Calculated properties

When hexagonal NiSc2As2 (P63mc, No. 186) is calculated with HSE, the computed Eg is 0.0 eV.

When trigonal TiIn2Br6 (P-31m, No. 162) is calculated with HSE, the computed Eg is 1.0 eV.

When KCaYSe3 (P21/m) is calculated with HSE, the computed Eg is 2.8 eV.

We ran HSE on orthorhombic PtF4 (Fdd2, No. 43) and found that its computed Eg is 3.5 eV.

When Na2LiSn (F-43m) is calculated with r²SCAN, the computed Eg is 0.0 eV.

We ran HSE on orthorhombic Au2LiCl3 (C2221, No. 20) and found that its computed Eg is 3.4 eV.

We ran HSE on rhombohedral CsICl2 (R-3m, No. 166) and found that its computed Eg is 3.3 eV.

Experimentally, CuHgSCl (orthorhombic) has a band gap of 1.52 eV (298 K). When CuHgSCl (Pmma) is calculated with r2SCAN+D3, the computed Eg is 1.0 eV.